First-principles data

compound	case	theory	remark	estimated kinetic energy of outward center-of-mass motion of escaped HfF3 for a recoil of 13.1 eV [eV]	estimated kinetic energy of outward center-of-mass motion of escaped HfF3 for a recoil of 14.49 eV [eV]	estimated kinetic energy of outward center-of-mass motion of escaped HfF3 for a recoil of 17.3 eV [eV]	estimated kinetic energy of outward center-of-mass motion of escaped HfF3O for a recoil of 28.84 eV [eV]
fluorinated m-HfO2(-111) (18.3 F/nm²)	recoil ejection of HfF from the surface, collective outward-normal kick to HfF, 4 Hf-O and 4 Hf-F surface bonds, Hf 2.02 Å below the highest atom, 1.31 nm² cell, 0 K	r2SCAN molecular dynamics	not checked against measurements	0.51	1.33	3.30	13.54